Computed values

Task: estimate the optB88-vdW result for orthorhombic MoReS3Se [Pmm2, no. 25] (biaxial ε∥ = -2.4%, (010) plane).
Answer: calculated band gap 0.00 eV

Task: estimate the RPBE result for tetragonal Ti2MnRh [P4/mmm, no. 123].
Answer: calculated band gap 0.00 eV

Task: estimate the PBE0@PBE result for a sheet of In5GaSe6.
Answer: calculated band gap 2.83 eV

Q: What does LDA give for tetragonal Pt2NCl [P-4m2, no. 115]?
A: The calculated band gap is 0.00 eV.

Task: estimate the GGA-PBE result for Sb4GaVO10 [Cm] (-2.4% biaxial strain in the (001) plane, other dimensions held).
Answer: calculated band gap 1.92 eV

When BaTiO3 (Pm-3m) is measured, the band gap is 3.41 eV (thermal gap from high-temperature equilibrium conductivity (above 600 C), conductivity minimum vs PO2).
Task: estimate the GW (G0W0@PBEsol) result for cubic perovskite BaTiO3.
Answer: calculated band gap 3.21 eV

In experiments on SrSnO3 (perovskite, Pnma), the optical gap is 4.06 eV.
Q: What does HSE06@PBE give for cubic perovskite SrSnO3?
A: The calculated band gap is 3.13 eV.

In experiments on unstrained HgTe (zincblende, F-43m), the band gap is 0.0 eV (298 K, zero-gap, direct).
Q: What does GGA-PBEsol give for cinnabar HgTe (lattice parameters set to CdTe values)?
A: The calculated band gap is 0.30 eV.

Task: estimate the WC result for rhombohedral AuCuCl2 [R3m, no. 160] (P = 1.5 GPa).
Answer: calculated band gap 0.17 eV

In the lab, Al0.5In0.5N (alloy, wurtzite, P63mc) shows an optical gap of 2.56 eV (film, sputtered on sapphire, degenerate n-type 10^20-10^21 cm-3, Burstein-Moss shifted).
Task: estimate the r²SCAN result for trigonal InAlN2 [P3m1, no. 156] (+3% uniaxial deformation along [0001]).
Answer: calculated band gap 0.79 eV

Q: What does GW (G0W0@PBE) give for orthorhombic WMoO6 [Amm2, no. 38] ([100]–[010] shear strain: +1.2%)?
A: The calculated band gap is 2.33 eV.

Task: estimate the optB88-vdW result for tetragonal ZnSnS2 [P4mm, no. 99].
Answer: calculated band gap 0.00 eV

Q: What does B3LYP give for rhombohedral SrCaF4 [R-3m, no. 166] (biaxial ε∥ = +3%, (0001) plane)?
A: The calculated band gap is 9.17 eV.

Q: What does PBE+D3(BJ) give for trigonal WMoS3Se [P3m1, no. 156] (-3.6% uniaxial deformation along [0001])?
A: The calculated band gap is 0.46 eV.

In experiments on unstrained SiO2 (quartz, P3121), the band gap is 9.0 eV (approximate).
Q: What does LDA give for α-quartz SiO2 [P3221] (-1.2% biaxial strain in the (0001) plane)?
A: The calculated band gap is 5.54 eV.

Q: What does HSE06@PBE give for orthorhombic HfGe2SiO8 [Pmmm, no. 47] (+1% uniaxial deformation along [001])?
A: The calculated band gap is 3.45 eV.